DFT results

| Compound | Space group | Case | Functional | Remark | Surface energy σ [J m⁻²] |
|---|---|---|---|---|---|
| Cu₂GaAlTe₄ | I-4 | (1 1 0) surface plane | r²SCAN+rVV10 | - | 0.51 |
| HfTi₂O₆ | C2/m | (1 0 -1) surface plane | r²SCAN | - | 0.92 |
| β-PbO2 | P42/mnm | (101) surface | r²SCAN | - | 0.98 |
| C49 HfSi₂ | Cmcm | (0 1 0) surface plane | r²SCAN | - | 1.83 |
| HfVMo | Imma | (0 1 3) surface plane | r²SCAN | - | 2.63 |
| NiNbO₄ | I4₁md | (1 0 0) surface plane | r²SCAN | - | 0.65 |
| La₂O₂(SO₄) | C2/c | (2 0 -1) surface plane | r²SCAN+rVV10 | - | 0.85 |
| Ag₂CdSnTe₄ | I-4 | (1 1 0) surface plane | r²SCAN+rVV10 | may be polar | 0.44 |
| Sc2Rh3Ge5 | C2/c | (010) surface | r²SCAN | - | 1.13 |
| CuFeO₃ | R-3 | (01-15) surface plane | r²SCAN+U | - | 1.36 |
| Si₂Se | Cmcm | (0 0 1) surface plane | r²SCAN | - | 0.31 |
| NiRh₂ | Immm | (0 1 3) surface plane | r²SCAN | - | 2.04 |